Relaxed structures from a DFT study of these cases:
- the reaction Ni* + 2 HCl(g) + 2 NH3(g) → NiCl2(NH3)2(g) + H2(g) at the added Ni atom (originally bonded to 3 Ni) on Ni(111) with an adatom
- the etch reaction Ni(s) + 2 HCl(g) + 2 NH3(g) → NiCl2(NH3)2(g) + H2(g) of bulk Ni (Fm-3m)
- the added Ni atom (originally bonded to 3 Ni) carrying 2 Cl and 1 NH3 on Ni(111) with an adatom

They can include metastable forms and reference structures, such as a clean host or a free molecule. Learned potentials proposed many of the starting structures, and made any amorphous part.

A slab (Cl2H3NNi76, net moment 57.6 μB), relaxed in r2SCAN+rVV10 with the first 25 atoms held:
82
Lattice="12.2514 0 0 6.1257 10.61 0 0 0 25" pbc="T T F"
Ni 1.225 0.707 6
Ni 3.675 0.707 6
Ni 6.126 0.707 6
Ni 8.576 0.707 6
Ni 11.026 0.707 6
Ni 2.45 2.829 6
Ni 4.901 2.829 6
Ni 7.351 2.829 6
Ni 9.801 2.829 6
Ni 12.251 2.829 6
Ni 3.675 4.951 6
Ni 6.126 4.951 6
Ni 8.576 4.951 6
Ni 11.026 4.951 6
Ni 13.477 4.951 6
Ni 4.901 7.073 6
Ni 7.351 7.073 6
Ni 9.801 7.073 6
Ni 12.251 7.073 6
Ni 14.702 7.073 6
Ni 6.126 9.195 6
Ni 8.576 9.195 6
Ni 11.026 9.195 6
Ni 13.477 9.195 6
Ni 15.927 9.195 6
Ni 2.451 1.416 7.976
Ni 4.9 1.416 7.965
Ni 7.349 1.416 7.974
Ni 9.801 1.415 7.971
Ni 12.252 1.414 7.973
Ni 3.669 3.541 7.987
Ni 6.13 3.538 7.977
Ni 8.579 3.538 7.973
Ni 11.04 3.543 7.996
Ni 13.465 3.541 7.986
Ni 4.903 5.657 7.983
Ni 7.37 5.665 7.997
Ni 9.786 5.665 7.986
Ni 12.251 5.662 7.981
Ni 14.692 5.664 7.983
Ni 6.128 7.778 7.98
Ni 8.579 7.762 8.001
Ni 11.028 7.786 7.962
Ni 13.476 7.762 8.007
Ni 15.925 7.779 7.978
Ni 7.353 9.9 7.982
Ni 9.801 9.901 7.98
Ni 12.252 9.902 7.976
Ni 14.699 9.901 7.978
Ni 17.151 9.903 7.976
Ni 1.225 2.098 9.945
Ni 8.572 2.111 9.944
Ni 9.794 4.214 9.931
Ni 11.008 6.395 9.889
Ni 12.246 8.508 9.947
Ni 2.449 0.002 9.959
Ni 4.902 0.009 9.957
Ni 7.351 0.002 9.958
Ni 3.681 2.114 9.954
Ni 6.122 2.115 9.956
Ni 11.022 2.099 9.953
Ni 2.473 4.227 9.953
Ni 4.906 4.24 9.959
Ni 7.341 4.223 9.953
Ni 12.234 4.234 10.021
Ni 3.691 6.373 9.954
Ni 6.114 6.367 9.956
Ni 13.478 6.374 10.033
Ni 7.34 8.501 9.956
Ni 9.809 8.511 9.951
Ni 14.707 8.498 9.961
Ni 17.148 8.493 9.955
Ni 15.926 10.609 9.959
Ni 18.372 10.609 9.961
Ni 8.573 6.364 10.094
Ni 10.637 5.168 11.913
Cl 13.005 5.215 12.025
Cl 8.74 6.288 12.357
H 9.51 3.196 13.03
H 11.121 2.966 13.189
N 10.385 3.663 13.254
H 10.33 3.972 14.22

A slab (Cl2H3NNi76, net moment 57.5 μB), relaxed in r2SCAN+rVV10 with the first 25 atoms held:
82
Lattice="12.2514 0 0 6.1257 10.61 0 0 0 25" pbc="T T F"
Ni 1.225 0.707 6
Ni 3.675 0.707 6
Ni 6.126 0.707 6
Ni 8.576 0.707 6
Ni 11.026 0.707 6
Ni 2.45 2.829 6
Ni 4.901 2.829 6
Ni 7.351 2.829 6
Ni 9.801 2.829 6
Ni 12.251 2.829 6
Ni 3.675 4.951 6
Ni 6.126 4.951 6
Ni 8.576 4.951 6
Ni 11.026 4.951 6
Ni 13.477 4.951 6
Ni 4.901 7.073 6
Ni 7.351 7.073 6
Ni 9.801 7.073 6
Ni 12.251 7.073 6
Ni 14.702 7.073 6
Ni 6.126 9.195 6
Ni 8.576 9.195 6
Ni 11.026 9.195 6
Ni 13.477 9.195 6
Ni 15.927 9.195 6
Ni 2.443 1.419 7.991
Ni 4.9 1.414 7.965
Ni 7.352 1.414 7.976
Ni 9.818 1.425 8.007
Ni 12.245 1.42 7.982
Ni 3.676 3.535 7.976
Ni 6.129 3.538 7.98
Ni 8.573 3.534 7.963
Ni 11.023 3.535 7.979
Ni 13.47 3.542 7.984
Ni 12.254 5.644 7.996
Ni 4.905 5.658 7.982
Ni 7.369 5.667 8
Ni 9.789 5.668 7.985
Ni 14.703 5.658 7.973
Ni 6.129 7.78 7.98
Ni 8.581 7.762 7.998
Ni 11.028 7.777 7.973
Ni 13.477 7.78 7.971
Ni 15.927 7.781 7.976
Ni 7.354 9.901 7.983
Ni 9.803 9.899 7.976
Ni 12.251 9.903 7.973
Ni 14.702 9.906 7.978
Ni 17.153 9.905 7.978
Ni 8.557 2.116 9.948
Ni 9.772 4.242 9.892
Ni 2.476 4.256 9.944
Ni 11.051 6.387 9.931
Ni 12.262 8.497 9.944
Ni 4.907 0.005 9.956
Ni 1.251 2.111 9.961
Ni 3.689 2.121 9.955
Ni 6.12 2.116 9.958
Ni 11.019 2.114 10.027
Ni 4.902 4.244 9.96
Ni 7.337 4.226 9.951
Ni 12.256 4.266 10.014
Ni 6.111 6.369 9.955
Ni 13.497 6.381 9.955
Ni 15.928 6.371 9.96
Ni 7.346 8.497 9.956
Ni 9.816 8.506 9.954
Ni 14.705 8.489 9.96
Ni 17.148 8.489 9.955
Ni 6.128 10.591 9.953
Ni 8.585 10.606 9.959
Ni 13.476 10.609 9.958
Ni 15.921 10.6 9.962
Ni 8.579 6.367 10.091
Ni 10.688 5.155 11.908
Cl 11.864 3.071 12.006
Cl 8.761 6.213 12.351
H 11.9 7.1 12.969
H 12.815 5.779 13.267
N 11.86 6.126 13.256
H 11.505 6.101 14.207

A slab (Cl2H3NNi76, net moment 57.4 μB), relaxed in r2SCAN+rVV10 with the first 25 atoms held:
82
Lattice="12.2514 0 0 6.1257 10.61 0 0 0 25" pbc="T T F"
Ni 1.225 0.707 6
Ni 3.675 0.707 6
Ni 6.126 0.707 6
Ni 8.576 0.707 6
Ni 11.026 0.707 6
Ni 2.45 2.829 6
Ni 4.901 2.829 6
Ni 7.351 2.829 6
Ni 9.801 2.829 6
Ni 12.251 2.829 6
Ni 3.675 4.951 6
Ni 6.126 4.951 6
Ni 8.576 4.951 6
Ni 11.026 4.951 6
Ni 13.477 4.951 6
Ni 4.901 7.073 6
Ni 7.351 7.073 6
Ni 9.801 7.073 6
Ni 12.251 7.073 6
Ni 14.702 7.073 6
Ni 6.126 9.195 6
Ni 8.576 9.195 6
Ni 11.026 9.195 6
Ni 13.477 9.195 6
Ni 15.927 9.195 6
Ni 2.451 1.414 7.965
Ni 4.904 1.414 7.979
Ni 7.367 1.427 8.002
Ni 9.785 1.424 7.997
Ni 12.248 1.416 7.986
Ni 3.678 3.536 7.979
Ni 6.129 3.532 7.964
Ni 8.568 3.524 7.988
Ni 11.033 3.532 7.955
Ni 13.473 3.539 7.986
Ni 4.904 5.658 7.977
Ni 7.354 5.657 7.979
Ni 9.807 5.671 7.988
Ni 12.235 5.668 7.997
Ni 14.699 5.657 7.983
Ni 6.128 7.778 7.977
Ni 8.582 7.78 7.964
Ni 11.023 7.76 8.002
Ni 13.473 7.78 7.979
Ni 15.928 7.78 7.976
Ni 7.352 9.901 7.979
Ni 9.803 9.9 7.979
Ni 12.251 9.903 7.984
Ni 14.701 9.905 7.979
Ni 17.152 9.905 7.983
Ni 4.898 4.244 9.948
Ni 9.807 4.24 9.868
Ni 7.314 4.264 9.946
Ni 8.541 6.388 9.944
Ni 7.349 8.49 9.948
Ni 2.449 0.004 9.956
Ni 4.898 0.001 9.958
Ni 1.238 2.114 9.961
Ni 3.672 2.12 9.956
Ni 6.109 2.125 9.951
Ni 11.044 2.111 9.954
Ni 2.456 4.242 9.96
Ni 12.269 4.234 9.954
Ni 3.679 6.366 9.962
Ni 6.117 6.37 9.973
Ni 13.494 6.37 9.957
Ni 4.902 8.484 9.961
Ni 9.789 8.501 9.951
Ni 12.256 8.496 9.958
Ni 14.705 8.486 9.952
Ni 6.13 10.605 9.96
Ni 13.472 10.601 9.958
Ni 15.932 10.592 9.957
Ni 8.574 2.131 10.089
Ni 11.017 6.363 10.089
Ni 8.663 4.906 11.816
Cl 8.948 2.599 12.263
Cl 10.803 5.808 12.265
H 6.676 5.098 13.383
N 7.6 5.518 13.397
H 7.477 6.525 13.368
H 8.038 5.281 14.282

A slab (Cl2H6N2Ni76, net moment 57.8 μB), relaxed in r2SCAN+rVV10 with the first 25 atoms held:
86
Lattice="12.2514 0 0 6.1257 10.61 0 0 0 25" pbc="T T F"
Ni 1.225 0.707 6
Ni 3.675 0.707 6
Ni 6.126 0.707 6
Ni 8.576 0.707 6
Ni 11.026 0.707 6
Ni 2.45 2.829 6
Ni 4.901 2.829 6
Ni 7.351 2.829 6
Ni 9.801 2.829 6
Ni 12.251 2.829 6
Ni 3.675 4.951 6
Ni 6.126 4.951 6
Ni 8.576 4.951 6
Ni 11.026 4.951 6
Ni 13.477 4.951 6
Ni 4.901 7.073 6
Ni 7.351 7.073 6
Ni 9.801 7.073 6
Ni 12.251 7.073 6
Ni 14.702 7.073 6
Ni 6.126 9.195 6
Ni 8.576 9.195 6
Ni 11.026 9.195 6
Ni 13.477 9.195 6
Ni 15.927 9.195 6
Ni 2.436 1.417 7.991
Ni 4.896 1.417 7.972
Ni 7.348 1.413 7.97
Ni 9.806 1.418 7.971
Ni 12.265 1.418 7.99
Ni 3.666 3.548 7.991
Ni 6.128 3.537 7.981
Ni 8.574 3.535 7.959
Ni 13.468 3.542 7.981
Ni 11.039 3.552 7.994
Ni 12.244 5.64 7.994
Ni 14.706 5.646 7.99
Ni 4.906 5.659 7.98
Ni 7.371 5.664 8.002
Ni 9.785 5.668 7.994
Ni 6.13 7.779 7.982
Ni 8.581 7.76 8.002
Ni 11.027 7.783 7.959
Ni 13.476 7.775 7.972
Ni 15.926 7.781 7.974
Ni 7.353 9.898 7.98
Ni 9.802 9.901 7.981
Ni 12.251 9.906 7.969
Ni 14.7 9.904 7.973
Ni 17.151 9.904 7.974
Ni 3.704 2.105 9.938
Ni 8.566 2.111 9.938
Ni 10.996 2.097 9.938
Ni 9.779 4.212 9.909
Ni 11.043 6.401 9.909
Ni 13.484 6.405 9.938
Ni 12.256 8.503 9.938
Ni 4.91 0.001 9.959
Ni 7.352 -0.001 9.958
Ni 1.22 2.107 10.001
Ni 6.129 2.114 9.959
Ni 4.911 4.246 9.956
Ni 7.345 4.219 9.954
Ni 2.461 4.256 10.001
Ni 6.114 6.366 9.955
Ni 15.931 6.38 9.958
Ni 7.345 8.498 9.955
Ni 9.82 8.506 9.954
Ni 14.703 8.495 9.957
Ni 17.146 8.492 9.956
Ni 8.58 10.6 9.956
Ni 15.921 10.605 9.957
Ni 18.367 10.599 9.958
Ni 12.22 4.262 10.088
Ni 8.579 6.365 10.117
Cl 13.51 3.517 11.884
Ni 10.44 5.289 11.886
Cl 8.463 6.43 12.39
H 9.408 3.098 12.647
H 11.843 7.269 12.638
N 10.122 3.664 13.101
N 11.689 6.376 13.102
H 10.95 3.08 13.179
H 12.601 5.938 13.201
H 9.791 3.884 14.035
H 11.32 6.57 14.028

A slab (Cl2H6N2Ni76, net moment 57.8 μB), relaxed in r2SCAN+rVV10 with the first 25 atoms held:
86
Lattice="12.2514 0 0 6.1257 10.61 0 0 0 25" pbc="T T F"
Ni 1.225 0.707 6
Ni 3.675 0.707 6
Ni 6.126 0.707 6
Ni 8.576 0.707 6
Ni 11.026 0.707 6
Ni 2.45 2.829 6
Ni 4.901 2.829 6
Ni 7.351 2.829 6
Ni 9.801 2.829 6
Ni 12.251 2.829 6
Ni 3.675 4.951 6
Ni 6.126 4.951 6
Ni 8.576 4.951 6
Ni 11.026 4.951 6
Ni 13.477 4.951 6
Ni 4.901 7.073 6
Ni 7.351 7.073 6
Ni 9.801 7.073 6
Ni 12.251 7.073 6
Ni 14.702 7.073 6
Ni 6.126 9.195 6
Ni 8.576 9.195 6
Ni 11.026 9.195 6
Ni 13.477 9.195 6
Ni 15.927 9.195 6
Ni 2.436 1.417 7.991
Ni 4.896 1.418 7.972
Ni 7.347 1.414 7.97
Ni 9.806 1.419 7.972
Ni 12.265 1.418 7.989
Ni 3.666 3.548 7.992
Ni 6.128 3.538 7.981
Ni 8.574 3.536 7.958
Ni 13.468 3.542 7.982
Ni 11.039 3.553 7.994
Ni 12.244 5.641 7.993
Ni 14.706 5.646 7.989
Ni 4.906 5.66 7.98
Ni 7.371 5.665 8.002
Ni 9.784 5.669 7.995
Ni 6.13 7.779 7.982
Ni 8.581 7.761 8.002
Ni 11.027 7.783 7.958
Ni 13.476 7.776 7.971
Ni 15.925 7.781 7.974
Ni 7.353 9.898 7.98
Ni 9.802 9.901 7.981
Ni 12.251 9.907 7.97
Ni 14.7 9.905 7.973
Ni 17.151 9.905 7.974
Ni 3.703 2.106 9.938
Ni 8.565 2.112 9.938
Ni 10.996 2.097 9.937
Ni 9.779 4.212 9.909
Ni 11.043 6.401 9.907
Ni 13.483 6.406 9.937
Ni 12.256 8.504 9.938
Ni 4.909 0.002 9.959
Ni 7.352 0.001 9.958
Ni 1.22 2.107 10
Ni 6.128 2.115 9.959
Ni 4.91 4.247 9.957
Ni 7.345 4.22 9.955
Ni 2.46 4.257 10.001
Ni 6.114 6.367 9.955
Ni 15.931 6.381 9.958
Ni 7.345 8.499 9.955
Ni 9.821 8.506 9.954
Ni 14.703 8.497 9.957
Ni 17.145 8.492 9.955
Ni 8.58 10.6 9.957
Ni 15.921 10.607 9.957
Ni 18.368 10.6 9.958
Ni 12.219 4.263 10.088
Ni 8.58 6.366 10.118
Cl 13.507 3.521 11.883
Ni 10.434 5.293 11.886
Cl 8.457 6.438 12.389
H 9.51 3.041 12.6
H 11.709 7.337 12.69
N 10.128 3.672 13.107
H 12.629 6.048 13.08
N 11.677 6.402 13.091
H 10.985 3.157 13.29
H 9.684 3.89 13.993
H 11.379 6.491 14.057

A slab (Cl2H6N2Ni76, net moment 57.9 μB), relaxed in r2SCAN+rVV10 with the first 25 atoms held:
86
Lattice="12.2514 0 0 6.1257 10.61 0 0 0 25" pbc="T T F"
Ni 1.225 0.707 6
Ni 3.675 0.707 6
Ni 6.126 0.707 6
Ni 8.576 0.707 6
Ni 11.026 0.707 6
Ni 2.45 2.829 6
Ni 4.901 2.829 6
Ni 7.351 2.829 6
Ni 9.801 2.829 6
Ni 12.251 2.829 6
Ni 3.675 4.951 6
Ni 6.126 4.951 6
Ni 8.576 4.951 6
Ni 11.026 4.951 6
Ni 13.477 4.951 6
Ni 4.901 7.073 6
Ni 7.351 7.073 6
Ni 9.801 7.073 6
Ni 12.251 7.073 6
Ni 14.702 7.073 6
Ni 6.126 9.195 6
Ni 8.576 9.195 6
Ni 11.026 9.195 6
Ni 13.477 9.195 6
Ni 15.927 9.195 6
Ni 2.449 1.413 7.972
Ni 4.895 1.409 7.954
Ni 7.35 1.409 7.976
Ni 9.796 1.42 7.976
Ni 12.252 1.414 7.971
Ni 3.697 3.538 7.999
Ni 6.11 3.542 7.987
Ni 8.572 3.517 8.003
Ni 11.025 3.534 7.971
Ni 13.481 3.538 7.979
Ni 4.904 5.654 7.978
Ni 7.343 5.672 7.983
Ni 9.797 5.654 7.965
Ni 12.25 5.655 7.973
Ni 14.71 5.666 7.995
Ni 6.135 7.769 7.99
Ni 8.577 7.782 7.973
Ni 11.026 7.781 7.977
Ni 13.474 7.78 7.976
Ni 15.923 7.769 7.992
Ni 7.35 9.901 7.968
Ni 9.802 9.9 7.975
Ni 12.268 9.912 8.009
Ni 14.697 9.906 7.982
Ni 17.145 9.904 7.996
Ni 3.664 2.099 9.944
Ni 6.088 2.11 9.89
Ni 11.054 2.134 9.94
Ni 14.68 4.223 9.944
Ni 7.38 4.259 9.92
Ni 9.818 4.257 9.95
Ni 8.595 6.375 9.943
Ni 14.693 8.47 9.946
Ni 17.161 8.511 9.943
Ni 11.008 10.605 9.944
Ni 0.018 0.003 9.956
Ni 1.23 2.117 9.959
Ni 8.591 2.131 10.024
Ni 12.249 4.245 9.96
Ni 6.143 6.377 10.01
Ni 11.024 6.363 9.96
Ni 13.456 6.361 9.954
Ni 15.913 6.366 10.005
Ni 7.367 8.501 9.955
Ni 9.804 8.487 9.96
Ni 12.24 8.476 9.959
Ni 8.578 10.608 9.961
Ni 13.466 10.597 10.033
Ni 15.951 10.604 9.967
Ni 4.915 4.229 10.058
Ni 7.024 2.923 11.852
Cl 4.855 5.716 11.902
Cl 8.306 0.832 12.035
H 5.08 1.558 12.69
H 9.085 4.094 12.845
H 7.839 5.137 12.854
N 5.499 2.398 13.084
H 4.782 3.118 13.054
N 8.1 4.181 13.086
H 5.721 2.208 14.057
H 8.015 4.068 14.092
